HSE06 on r2SCAN geometries gives an O atom (neighbours Ga at 1.87 Å (which has 4 O), Ga at 1.87 Å (4 O), In at 2.20 Å (3 O); 3.92 Å from the defect) at an O vacancy holding one H (charge 0; as H on metal; the missing O was bonded to 1 In and 2 Zn; nearest metals Zn at 1.6 Å, Zn at 2.0 Å, In at 2.1 Å, Zn at 3.8 Å and In at 4.0 Å) in amorphous InGaZnO4 of low density (5.24 g/cm³) (remark: a learned potential made the glass; it may ionize in a larger cell; this form is never the stable one in HSE06) a net s spin on the atom (in its PAW sphere) of 0.013 electrons and a net p spin on the atom (in its PAW sphere) of 0.040 electrons. r2SCAN gives an O atom (neighbours Ga at 1.83 Å (which has 4 O), Ga at 1.90 Å (3 O), In at 2.22 Å (6 O); 3.27 Å from the defect) at an O vacancy holding one H (charge 0; as H on metal; the missing O was bonded to 1 In, 1 Ga and 1 Zn; nearest metals Ga at 1.8 Å, Zn at 2.2 Å, In at 2.5 Å, Zn at 3.2 Å and Ga at 3.2 Å) in amorphous oxide with a metal composition of In:Ga:Zn = 1:2:1 (remark: a learned potential made the glass; this form is never the stable one in HSE06) a net s spin on the atom (in its PAW sphere) of 0.010 electrons and a net p spin on the atom (in its PAW sphere) of 0.052 electrons. LAK on r2SCAN geometries predicts that an O atom (neighbours Zn at 1.98 Å (which has 4 O), In at 2.11 Å (6 O), In at 2.14 Å (3 O); 3.4 Å from the defect) at an O vacancy holding one H (charge 0; as H on metal; the missing O was bonded to 2 In and 1 Ga; nearest metals Ga at 1.6 Å, In at 1.7 Å, Ga at 3.3 Å, In at 3.4 Å and Zn at 3.5 Å) in amorphous oxide with a metal composition of In:Ga:Zn = 2:1:2 (remark: a learned potential made the glass; it may ionize in a larger cell; this form is never the stable one in HSE06) has a net s spin on the atom (in its PAW sphere) of 0.004 electrons and a net p spin on the atom (in its PAW sphere) of 0.065 electrons. r2SCAN predicts that an In atom (neighbours O at 2.14, 2.14, 2.17, 2.20, 2.25 and 2.25 Å; nearest metal Zn at 2.89 Å; 5.0 Å from the defect) at an O vacancy holding one H (charge 0; as H on metal; the missing O was bonded to 1 In, 1 Ga and 1 Zn; nearest metals Zn at 1.7 Å, Ga at 1.8 Å, In at 2.3 Å, Zn at 3.4 Å and Zn at 3.5 Å) in amorphous oxide with a metal composition of In:Ga:Zn = 5:1:6 (remark: a learned potential made the glass; it may ionize in a larger cell; this form is never the stable one in HSE06) has a net s spin on the atom (in its PAW sphere) of 0.003 electrons, a net p spin on the atom (in its PAW sphere) of 0.004 electrons and a net d spin on the atom (in its PAW sphere) of 0.002 electrons. r2SCAN predicts that an In atom (neighbours O at 2.03, 2.09, 2.14, 2.24 and 2.46 Å; nearest metal Ga at 3.19 Å; 2.17 Å from the defect) at an O vacancy with one H 2.3 Å away (charge 0; as H on metal; the missing O was bonded to 1 In and 2 Ga; the metals nearest to the vacant site are Ga at 1.7 Å, Ga at 2.0 Å, In at 2.2 Å, Zn at 3.1 Å and Ga at 3.2 Å) in amorphous oxide with a metal composition of In:Ga:Zn = 1:4:1 (remark: a learned potential made the glass; this form is never the stable one in HSE06) has a net s spin on the atom (in its PAW sphere) of 0.007 electrons, a net p spin on the atom (in its PAW sphere) of 0.005 electrons and a net d spin on the atom (in its PAW sphere) of 0.003 electrons. HSE06 on r2SCAN geometries predicts that an H atom (neighbours Ga at 1.56 Å (which has 3 O); nearest O at 2.40 and 2.72 Å) at an O vacancy with one H 3.2 Å away (charge 0; as H on metal; the missing O was bonded to 2 Ga and 1 Zn; the metals nearest to the vacant site are Ga at 1.6 Å, Zn at 1.7 Å, Zn at 2.6 Å, Ga at 3.1 Å and Ga at 3.2 Å) in amorphous Ga-Zn-O with Ga:Zn = 1:1 (remark: a learned potential made the glass; this form is never the stable one in HSE06) has a net s spin on the atom (in its PAW sphere) of 0.013 electrons. HSE06 on r2SCAN geometries predicts that a Zn atom (neighbours O at 2.00, 2.00, 2.03 and 2.08 Å; nearest metal Zn at 2.91 Å; 3.36 Å from the defect) at an O vacancy holding one H (charge 0; as H on metal; the missing O was bonded to 2 Ga and 1 Zn; nearest metals Ga at 1.7 Å, Zn at 2.0 Å, Ga at 2.9 Å, Zn at 3.0 Å and Zn at 3.3 Å) in amorphous Ga-Zn-O with Ga:Zn = 1:5 (remark: a learned potential made the glass; it may ionize in a larger cell; this form is never the stable one in HSE06) has a net s spin on the atom (in its PAW sphere) of 0.012 electrons, a net p spin on the atom (in its PAW sphere) of 0.010 electrons and a net d spin on the atom (in its PAW sphere) of 0.009 electrons. HSE06 on r2SCAN geometries gives an O atom (neighbours Ga at 2.01 Å (which has 5 O), Ga at 2.02 Å (5 O), In at 2.22 Å (6 O), In at 2.25 Å (4 O); 4.38 Å from the defect) at an O vacancy holding one H (charge 0; as H on metal; the missing O was bonded to 1 In and 2 Ga; nearest metals In at 2.1 Å, Ga at 2.1 Å, Ga at 2.2 Å, Ga at 3.1 Å and In at 3.4 Å) in amorphous In-Ga-O with In:Ga = 1:1 (remark: a learned potential made the glass; this form is never the stable one in HSE06) a net s spin on the atom (in its PAW sphere) of 0.005 electrons and a net p spin on the atom (in its PAW sphere) of 0.052 electrons. r2SCAN predicts that an O atom (neighbours Ga at 1.86 Å (which has 4 O), Zn at 1.97 Å (4 O), In at 2.19 Å (5 O), In at 2.35 Å (6 O); 3.06 Å from the defect) at an O vacancy with one H 2.4 Å away (charge 0; as H on metal; the missing O was bonded to 2 In, 1 Ga and 1 Zn; the metals nearest to the vacant site are In at 2.0 Å, In at 2.0 Å, In at 2.6 Å, In at 3.3 Å and Ga at 3.5 Å) in amorphous In-Ga-Zn oxide (In:Ga:Zn = 5:1:3) (remark: a learned potential made the glass; the structure isn't a minimum in HSE06; it may ionize in a larger cell; this form is never the stable one in HSE06) has a net s spin on the atom (in its PAW sphere) of 0.005 electrons and a net p spin on the atom (in its PAW sphere) of 0.039 electrons. LAK on r2SCAN geometries predicts that a Ga atom (neighbours O at 1.80, 1.83, 1.85 and 1.86 Å; nearest metal Ga at 3.12 Å; 4.22 Å from the defect) at an O vacancy holding one H (charge 0; as H on metal; the missing O was bonded to 3 Ga and 1 Zn; nearest metals Ga at 1.6 Å, Ga at 1.9 Å, Ga at 2.0 Å, Zn at 2.6 Å and Ga at 3.5 Å) in amorphous Ga-Zn-O with Ga:Zn = 5:1 (remark: a learned potential made the glass; this form is never the stable one in HSE06) has a net s spin on the atom (in its PAW sphere) of 0.005 electrons, a net p spin on the atom (in its PAW sphere) of 0.004 electrons and a net d spin on the atom (in its PAW sphere) of 0.001 electrons. LAK on r2SCAN geometries gives an O atom (neighbours Ga at 1.81 Å (which has 4 O), Ga at 1.85 Å (3 O), Zn at 1.99 Å (4 O); 3.6 Å from the defect) at an O vacancy holding one H (charge 0; as H on metal; the missing O was bonded to 2 Ga and 1 Zn; nearest metals Ga at 1.7 Å, Ga at 1.9 Å, Zn at 2.0 Å, Zn at 3.1 Å and Ga at 3.3 Å) in amorphous Ga-Zn-O with Ga:Zn = 2:1 (remark: a learned potential made the glass; it may ionize in a larger cell; this form is never the stable one in HSE06) a net s spin on the atom (in its PAW sphere) of 0.011 electrons and a net p spin on the atom (in its PAW sphere) of 0.043 electrons. r2SCAN predicts that an In atom (neighbours O at 2.09, 2.10, 2.18, 2.21, 2.26 and 2.51 Å; nearest metal Zn at 2.96 Å; 6.87 Å from the defect) at an O vacancy holding one H (charge 0; as H on metal; the missing O was bonded to 3 In and 1 Ga; nearest metals Ga at 1.8 Å, In at 2.3 Å, In at 2.5 Å, In at 2.8 Å and In at 3.5 Å) in amorphous oxide with a metal composition of In:Ga:Zn = 10:1:1 (remark: a learned potential made the glass; it may ionize in a larger cell; this form is never the stable one in HSE06) has a net s spin on the atom (in its PAW sphere) of 0.005 electrons, a net p spin on the atom (in its PAW sphere) of 0.004 electrons and a net d spin on the atom (in its PAW sphere) of 0.001 electrons. LAK on r2SCAN geometries predicts that a Zn atom (neighbours O at 1.94, 1.96, 2.03 and 2.08 Å; nearest metal Zn at 2.90 Å; 4.67 Å from the defect) at an O vacancy holding one H (charge 0; as H on metal; the missing O was bonded to 3 In and 1 Zn; nearest metals Zn at 2.3 Å, In at 2.3 Å, In at 2.3 Å, In at 2.6 Å and In at 3.0 Å) in amorphous oxide with a metal composition of In:Ga:Zn = 1:3:6 (remark: a learned potential made the glass; it may ionize in a larger cell; this form is never the stable one in HSE06) has a net s spin on the atom (in its PAW sphere) of 0.010 electrons, a net p spin on the atom (in its PAW sphere) of 0.004 electrons and a net d spin on the atom (in its PAW sphere) of 0.001 electrons. HSE06 on r2SCAN geometries gives an H atom (neighbours Zn at 1.62 Å (which has 3 O), In at 1.84 Å (4 O); nearest O at 2.44 and 2.70 Å) at an O vacancy with one H 2.9 Å away (charge 0; as H on metal; the missing O was bonded to 3 In; the metals nearest to the vacant site are In at 2.1 Å, In at 2.5 Å, In at 2.6 Å, Ga at 2.7 Å and Ga at 3.1 Å) in amorphous In-Ga-Zn oxide (In:Ga:Zn = 2:1:3) (remark: a learned potential made the glass; the structure isn't a minimum in HSE06; it may ionize in a larger cell; this form is never the stable one in HSE06) a net s spin on the atom (in its PAW sphere) of 0.007 electrons. LAK on r2SCAN geometries predicts that an In atom (neighbours O at 1.99, 2.20, 2.21 and 2.59 Å; H at 2.07 Å; nearest metal Ga at 3.02 Å; 1.75 Å from the defect) with the most spin in its sphere at an O vacancy holding one H (charge 0; as H on metal; the missing O was bonded to 2 In and 2 Ga; nearest metals In at 1.8 Å, Ga at 2.1 Å, In at 2.5 Å, Ga at 2.9 Å and In at 3.0 Å) in amorphous In-Ga-O with In:Ga = 2:1 (remark: a learned potential made the glass; it may ionize in a larger cell; this form is never the stable one in HSE06) has a net s spin on the atom (in its PAW sphere) of 0.106 electrons, a net p spin on the atom (in its PAW sphere) of 0.078 electrons and a net d spin on the atom (in its PAW sphere) of 0.006 electrons.